amorphous SiO2 network, reaction Si-O + HCl → Si-Cl + H-O of one molecule with one Si-O bond, typical-bond average, N = 3 | rev-vdW-DF2 on r²SCAN+rVV10 geometries (remark: barely checked against measurements; a learned potential made the glass; probably about 0.2 eV too low, to judge by coupled cluster on molecules; at some sites the attacked bond doesn't fully break) | ETS (vs. free gas + empty glass): 1.50 eV | ETS − E(lowest state of the molecule beside the bond): 1.69 eV
Co(0001) with its terrace covered by 7.1 Cl per nm², etch step *CoCl + *Cl → CoCl2(g) (the Co is an adatom, and takes Cl from the terrace), cell area 0.84 nm² | r²SCAN+rVV10 | net Bader charge on the reacting Cl atom at the saddle point: -0.54 e
H⁻ + SiCl2Br⁺ ion-pair channel of gas-phase SiHCl2Br under electron impact | ωB97M-V//ωB97X-D3(BJ) (remark: not checked against measurements) | thermochemical reaction threshold ΔE(0 K): 10.78 eV
Mn substituting for Al at the (112)[1-10] symmetric tilt grain boundary in θ-CuAl2, one solute atom per 0.83 nm² | RPBE (remark: not checked against measurements; the fracture surfaces are metastable) | Rice-Wang change in cleavage work per impurity atom (negative when embrittling), impurity at its minimum-energy site on either cleaved surface: 0.31 eV
FE Hf0.5Zr0.5O2(001) (Pca2_1) between Si-terminated MoSi2(001) plates with no voltage across them, 8 cation planes thick, ordered alloy, tetragonal MoSi2 strained to fit the film, abrupt single-domain model, polarization counted from cubic fluorite, polarized from bottom to top, with one O moved from the film's outermost layer into the electrode at the top interface, one per 53 Å², neutral cell | RPBE on r²SCAN+rVV10 geometries (remark: not checked against measurements; an unfinished lab check has two electrodes in the wrong order) | energy cost of moving the O atom from the film into the electrode: 4.17 eV
a-InGaZnO4 model prepared by cooling at 270 K/ps, Ga atom (bonded to 5 O; to 4 O without the defect; 3.85 Å from the defect) at an O vacancy (charge +2; the missing O was bonded to 2 In and 2 Zn; nearest metals Zn at 1.6 Å, Zn at 1.9 Å, In at 2.5 Å, In at 2.6 Å and Ga at 3.0 Å) | r2SCAN meta-GGA (remark: such values missed their lab check; a learned potential made the glass; includes a lasting rearrangement of the glass) | ⁷¹Ga NMR quadrupolar coupling parameter C_Q: -26.0 MHz | asymmetry ηQ of the quadrupole coupling tensor: 0.24
YIr4B4 in P4_2/n, r2SCAN lattice parameters and atomic positions | HSE06 hybrid DFT | Fermi velocity averaged over the Fermi surface: 4.59 ×10⁵ m/s
Ga adatom on a free-standing 1H-WSe2 monolayer with a V_Se2 column vacancy (top and bottom Se of the same column missing), at the energy maximum along the penetration reaction coordinate | r²SCAN+rVV10 | distance from the sheet's mid-plane: 1.04 Å | q_Bader(Ga): 0.05 e | Hirshfeld-partitioned spin magnetization on Ga: 0.10 μB | total magnetic moment: 1 μB | shortest gallium–tungsten distance: 2.41 Å | deformation energy, E_def, of the 2D sheet: 4.06 eV
Mo(110) surface with a 1/2 ML (2×1) oxygen overlayer in threefold sites, C atom (bonded to O and Co, and to 3 Mo of the surface; one of 2 alike) of intact adsorbed CoCp(CO)2, coverage 0.89 × 10¹⁴ cm⁻² | PBEsol ΔSCF on r²SCAN+rVV10 geometries (remark: its lab check passed, but had no case like this) | binding energy Eb of the carbon 1s level with respect to the Fermi energy after calibration to one experimental line: 285.07 eV
rutile tin(IV) oxide in P4_2/mnm, Ga dopant on a Sn site, charge 0, spin 1/2, about C2v symmetry, nucleus: Sn with 6 O at 2.05 to 2.08 Å, 4.19 Å from the atom with the most spin, mean of 4 alike | HSE06 hybrid DFT (remark: the isotropic part lacks core polarization) | isotropic ¹¹⁹Sn hyperfine coupling constant A_iso: 8.48 MHz | anisotropic ¹¹⁹Sn hyperfine coupling constant b (A∥ = a + 2b): -0.39 MHz
aqueous [Hf(C4H3O6)(OH)3(H2O)]²⁻, distorted octahedral, singlet, ligand bound by 1 alcohol O and 1 carboxyl O, protonated at alcohol O; ligand, in any protonation state: L-tartrate | B3LYP-D4/C-PCM with no outer waters | O–H bond length of the H with the most positive partial charge: 0.969 Å | zero-point energy: 366.8 kJ/mol | coordination number of the Hf center: 6
H-covered Si(001)-2×1 with rebonded SB steps, reaction SiHCl(g) + H* → SiH2Cl* (insertion in a surface bond) at a surface Si atom that is rebonded to a step, 4.73 nm² cell | r²SCAN+rVV10 | zero-point energy correction to the adsorption energy before reaction: 0.08 eV